At the BEEF-vdW level, Pd2B [Pnnm] shows a density of states within about 0.2 eV of the Fermi level of 0.281 states/eV per atom. According to SG4, the (100) surface of NbRh [Pmma] (6.8 Å film) has a density of states within about 0.2 eV of the Fermi level of 1.214 states/eV per atom. At the rev-vdW-DF2 level, a 2D slab of Hf3S2SeTe3 [R3] (4 layers) shows a density of states within about 0.2 eV of the Fermi level of 0.200 states/eV per atom. According to PBEsol, the YZr5Zn6(001) surface [Immm] (14.1 Å film) has a density of states within about 0.2 eV of the Fermi level of 0.909 states/eV per atom. At the HSE06 level, the Zr3N(11-20) surface [R-3c] (14.0 Å film) shows a density of states within about 0.2 eV of the Fermi level of 0.568 states/eV per atom. According to PBEsol, PtAuAg2 [R-3m] has a density of states within about 0.2 eV of the Fermi level of 0.339 states/eV per atom, a mean Fermi velocity of 9.552 10⁵ m/s, a shear modulus (Hill average) of 47.06 GPa, a Young's modulus (Hill average) of 129.3 GPa, an elastic constant C11 of 277.1 GPa and an elastic constant C12 of 142.0 GPa. At the r2SCAN level, the (100) surface of BaGa [I4/mmm] (11.0 Å film) (remark: doubtful) shows a density of states within about 0.2 eV of the Fermi level of 0.927 states/eV per atom. At the r²SCAN+SOC level, the TiIrGe(11-20) surface [P-6m2] (8.5 Å film) shows a density of states within about 0.2 eV of the Fermi level of 0.912 states/eV per atom. According to PBEsol, a (001)-cut slab of Ni3P (about 10 Å thick, with Cu for the outermost Ni) has a density of states within about 0.2 eV of the Fermi level of 0.465 states/eV per atom. At the r2SCAN level, Ta4Nb [I4/m] shows a density of states within about 0.2 eV of the Fermi level of 1.297 states/eV per atom. At the LDA level, the (11-20) surface of Ge3C [R-3m] (5.4 Å film) shows a density of states within about 0.2 eV of the Fermi level of 0.129 states/eV per atom. At the HSE06 level, a (100)-cut slab of HfTi2Al2 (about 7 Å thick (on the ordered crystal's own axes), with Mg for the outermost Al) (remark: doubtful) shows a density of states within about 0.2 eV of the Fermi level of 0.573 states/eV per atom. According to BEEF-vdW, the Mg2Ni3P(10-10) surface [P63/mmc] (4.2 Å film) has a density of states within about 0.2 eV of the Fermi level of 0.718 states/eV per atom. According to HSE06+D3(BJ), a 2D slab of HfVS2Se2 [C2/m] (2 layers) (remark: doubtful: the cells may be in different spin or electronic states, so their differences needn't come from the stated change) has a density of states within about 0.2 eV of the Fermi level of 0.073 states/eV per atom, a spin polarisation near the Fermi level of 41.37 % and a largest spin moment on one atom of 1.335 μB. According to r2SCAN, a (001) film of VPt3 (about 9 Å thick ({0001} on the underlying hexagonal axes), with Rh for the outermost Pt) has a density of states within about 0.2 eV of the Fermi level of 1.141 states/eV per atom. According to AM05, the Sr2Pt2In(100) surface [C2/c] (9.9 Å film) has a density of states within about 0.2 eV of the Fermi level of 0.511 states/eV per atom. According to r2SCAN, the CsKPt2O4(010) surface [Amm2] (12.7 Å film) has a density of states within about 0.2 eV of the Fermi level of 0.522 states/eV per atom. At the MS-PBEl level, the Mg4In5Ga(001) surface [P-1] (13.5 Å film) (remark: doubtful) shows a density of states within about 0.2 eV of the Fermi level of 0.378 states/eV per atom. At the r2SCAN level, the YGeS(100) surface [P4/nmm] (11.2 Å film) shows a density of states within about 0.2 eV of the Fermi level of 0.354 states/eV per atom. According to r²SCAN+rVV10, LaPdNiSb2 [P4/nmm] has a density of states within about 0.2 eV of the Fermi level of 0.379 states/eV per atom. At the r2SCAN level, La2Pd6Sn [P-3m1] shows a density of states within about 0.2 eV of the Fermi level of 0.574 states/eV per atom. According to LDA, the Y3PdZn3Si2(10-10) surface [P-62m] (5.9 Å film) has a density of states within about 0.2 eV of the Fermi level of 0.601 states/eV per atom. According to WC, the Y2ScZn(110) surface [P4mm] (12.1 Å film) has a density of states within about 0.2 eV of the Fermi level of 1.568 states/eV per atom. According to optPBE-vdW, the (010) surface of Ta11Nb [Cmmm] (13.9 Å film) has a density of states within about 0.2 eV of the Fermi level of 1.345 states/eV per atom.